Calculations on Co substituting for Cu (next to 8 In and 2 Ni) in NiAgCu2In8 (space group C222) (1 in 6) with MACE-MPA-0 (machine-learned potential) yield a substitution energy of 0.10 eV.
Calculations on the (10-10) face of WNiP2 (space group No. 194) (14.4 Å thin film) with r²SCAN+rVV10 yield a DOS near E_F (about ±0.2 eV) of 0.415 states/eV per atom.
With PBEsol, we obtain for ZnCd2SeTe2 (space group No. 36) a conduction-band effective mass of 0.07 m0.
Calculations on the (110) face of Ga2CuBa8 (space group No. 12) (10.8 Å thin film) with PBEsol yield a WF of 2.30 eV.